DFT results

GaAlS3 in C2/m / MACE-MPA-0+D3(BJ) (machine-learned potential) / E_f: -1.0 eV atom⁻¹
Ti2SeTe3 in P-3m1 / DFT-LDA (remark: doubtful: it includes the strain energy of another functional's geometry) / E_f: -0.7 eV atom⁻¹
CuGaOSe in P3m1 / MACE-MPA-0 (machine-learned potential) / E_f: -0.7 eV atom⁻¹
Ca2ScNbO6 in P4/mmm / DFT (PBE) / E_f: -3.0 eV atom⁻¹
L12 AuAg3 in Pm-3m / DFT (PBE) / E_f: 0.0 eV atom⁻¹
Cu2ScAlO4 in C2/m / MACE-MPA-0 (machine-learned potential) / E_f: -2.3 eV atom⁻¹
CdZnSSe in P3m1 / DFT (PBEsol) / E_f: -0.6 eV atom⁻¹
In2GaAlO4 in P-3m1 / DFT (PBE) / E_f: -1.8 eV atom⁻¹